Calculated properties

r2SCAN+D3(BJ)-ATM gives Ca$_{2}$Ag$_{4}$Al$_{5}$ (Fmmm) an average DOS within approximately ±0.4 eV of the Fermi level of 0.291 states/eV per atom. HSE12s gives Ti4TaNb3C8 (C2/m) an average DOS within approximately ±0.4 eV of the Fermi level of 0.254 states/eV per atom. r2SCAN+SOC gives Sc substituting for Hf in HfTi5C3 (C2/m) (1 in 4) an average DOS within approximately ±0.4 eV of the Fermi level of 0.627 states/eV per atom. PBEsol gives silicon replacing carbon (Si$_{\mathrm{C}}$) (next to 6 Ti) in Ti$_{3}$TaGa$_{2}$C$_{2}$ (P3m1) (1 in 8) an average DOS within approximately ±0.4 eV of the Fermi level of 0.388 states/eV per atom. HSE06+D3(BJ) gives a neutral sulfur vacancy defect (v$_{\mathrm{S}}$) (site 1 of 3) in Ti$_{2}$Pt$_{2}$S$_{3}$Se$_{5}$ (Pm) (24-atom cell) an average DOS within approximately ±0.4 eV of the Fermi level of 0.116 states/eV per atom. TM gives TaWGeSi$_{3}$ (P4mm) an average DOS within approximately ±0.4 eV of the Fermi level of 0.235 states/eV per atom. PBEsol predicts that nickel replacing silver (Ni$_{\mathrm{Ag}}$) in L12 Ag$_{3}$In (16.7% Ni) has an average DOS within approximately ±0.4 eV of the Fermi level of 0.394 states/eV per atom. LDA gives silver replacing indium (Ag$_{\mathrm{In}}$) in InSn$_{3}$ (I4/mmm) (1 in 9) an average DOS within approximately ±0.4 eV of the Fermi level of 0.482 states/eV per atom. r2SCAN+rVV10+SOC gives Pd substituting for Pt (site 2 of 5) in Pt12GaSn3 (P4/mmm) (1 in 24) an average DOS within approximately ±0.4 eV of the Fermi level of 0.369 states/eV per atom. GFN1-xTB (tight binding) gives NbSe$_{2}$ (niobium diselenide) (P6$_{3}$/mmc) (remark: doubtful: the cell's symmetry or starting geometry may have kept it from a lower structure) an average DOS within approximately ±0.4 eV of the Fermi level of 1.003 states/eV per atom. HSE06 predicts that iron replacing copper (Fe$_{\mathrm{Cu}}$) (site 1 of 3) in La$_{2}$NiCu$_{3}$Si$_{4}$ (P$\bar{4}$m2) (1 in 9) has an average DOS within approximately ±0.4 eV of the Fermi level of 0.288 states/eV per atom, a spin polarisation near the Fermi level of -4.27 %, a net spin magnetization integrated over the cell of 2.426 Bohr magnetons and a largest local magnetic moment (spin contribution) of 2.576 Bohr magnetons. r2SCAN+D3(BJ)+SOC predicts that Sn substituting for Al (site 2 of 4) in Sr3MgAl8 (R3m) (1 in 32) (remark: doubtful) has an average DOS within approximately ±0.4 eV of the Fermi level of 0.493 states/eV per atom. TM gives Sn substituting for Pb (6-fold site) in Pd3Pb2Se2 (R-3m) (1 in 8) an average DOS within approximately ±0.4 eV of the Fermi level of 0.385 states/eV per atom. HSE06 predicts that a neutral germanium vacancy defect (v$_{\mathrm{Ge}}$) (site 10 of 13) in SnGe$_{13}$C$_{2}$ (Cm) (48-atom cell) has an average DOS within approximately ±0.4 eV of the Fermi level of 0.118 states/eV per atom. r2SCAN+SOC gives CaLaRh2 (P4/mmm) an average DOS within approximately ±0.4 eV of the Fermi level of 0.412 states/eV per atom. r2SCAN+SOC gives sodium replacing calcium (Na$_{\mathrm{Ca}}$) in Ca$_{2}$Rh$_{3}$CuSb$_{4}$ (C222) (1 in 6) an average DOS within approximately ±0.4 eV of the Fermi level of 0.517 states/eV per atom. HSEsol predicts that manganese replacing niobium (Mn$_{\mathrm{Nb}}$) (6-fold site) in Nb$_{3}$Si$_{2}$ (P4/mbm) (1 in 18) has an average DOS within approximately ±0.4 eV of the Fermi level of 0.390 states/eV per atom, a spin polarisation near the Fermi level of -1.81 %, a net spin magnetization integrated over the cell of 4.543 Bohr magnetons and a largest local magnetic moment (spin contribution) of 3.889 Bohr magnetons. HSE06 gives VMo2TaS8 (Pmm2) an average DOS within approximately ±0.4 eV of the Fermi level of 0.304 states/eV per atom. HSE06 gives germanium replacing silicon (Ge$_{\mathrm{Si}}$) (site 3 of 3) in La$_{2}$MnIr$_{3}$Si$_{4}$ (C222) (1 in 12) an average DOS within approximately ±0.4 eV of the Fermi level of 0.452 states/eV per atom, a spin polarisation near the Fermi level of 1.95 %, a net spin magnetization integrated over the cell of 11.8 Bohr magnetons and a largest local magnetic moment (spin contribution) of 4.096 Bohr magnetons. HSE06 predicts that a neutral antimony vacancy defect (v$_{\mathrm{Sb}}$) (site 2 of 4) in In$_{4}$GaAsSb$_{4}$ (R3m) (30-atom cell) has an average DOS within approximately ±0.4 eV of the Fermi level of 0.098 states/eV per atom. PBEsol predicts that Na substituting for Si in Cr3Si (Pm-3n) (1 in 8) has an average DOS within approximately ±0.4 eV of the Fermi level of 0.688 states/eV per atom. r2SCAN+SOC gives lead replacing aluminum (Pb$_{\mathrm{Al}}$) in BaMgPdAl (R3m) (1 in 8) an average DOS within approximately ±0.4 eV of the Fermi level of 0.652 states/eV per atom. HSE06 predicts that MnFe$_{2}$Pt$_{8}$ (C2/m) has an average DOS within approximately ±0.4 eV of the Fermi level of 0.406 states/eV per atom, a spin polarisation near the Fermi level of -32.45 % and a largest local magnetic moment (spin contribution) of 4.344 Bohr magnetons. LDA gives C14 TaV$_{2}$ an average DOS within approximately ±0.4 eV of the Fermi level of 1.015 states/eV per atom.